{"compound": "clean MgO(100) surface", "system": "C atom (bonded to O and Mo; one of 5 alike) of intact adsorbed Mo(CO)6, surface coverage 0.71 nm⁻²", "method": "r2SCAN+rVV10", "remark": "a bond of the surface opens", "bond length d(C-O) [Å]": 1.16, "bond length d(C-Mo) [Å]": 2.01, "z − z(top heavy atom of the adsorbate-free surface) [Å]": 2.7}
{"compound": "clean (111) surface of aluminum", "system": "C atom (in C11H10Co2O5; bonded to O and Co; one of 5 alike) of the adsorbed product of the step CCTBA → CO* + C11H10Co2O5* (CCTBA dissociates at its Co-C bond), surface coverage 0.91 nm⁻²", "method": "r2SCAN+rVV10", "remark": "the product may have lower forms", "bond length d(C-O) [Å]": 1.15, "bond length d(C-Co) [Å]": 1.77, "z − z(top heavy atom of the adsorbate-free surface) [Å]": 3.1}
{"compound": "α-cristobalite SiO2(101) slab with single (Q3) silanols at a coverage of 4.9 nm⁻²", "system": "C atom (in C5H7NiO2; bonded to O and 2 C; one of 2 alike) of the adsorbed product of the step O-H* + Ni(acac)2 → O-Ni(acac)* + Hacac, surface coverage 0.61 nm⁻²", "method": "r2SCAN+rVV10", "remark": "the product may have lower forms", "bond length d(C-O) [Å]": 1.27, "lower end of the C–C bond-length range [Å]": 1.41, "largest bonded C–C distance [Å]": 1.50, "z − z(top heavy atom of the adsorbate-free surface) [Å]": 3.2}
{"compound": "HZO", "space_group": "Pc, No. 7", "system": "carbon–magnesium complex (C_O–Mg_Hf), polar o-phase, alternating Hf/Zr (001) layers, q = -2, 3-coordinate O site, defect point group C1", "method": "PBEsol at r2SCAN's lattice", "carbon–oxygen bond distance in the defect center [Å]": 1.492}